Calculated properties

We ran r2SCAN+U on CaVP$_{2}$O$_{7}$ in No. 2 and found that its minimum P–O interatomic distance is 1.50 Å, its minimum V–O interatomic distance is 2.15 Å and its minimum Ca–O interatomic distance is 2.31 Å.
When CsBaHgF6 in Imma is calculated with hybrid DFT (HSE06), the theoretical minimum direct energy gap is 2.28 eV and the theoretical band gap in the presence of spin-orbit coupling is 2.22 eV.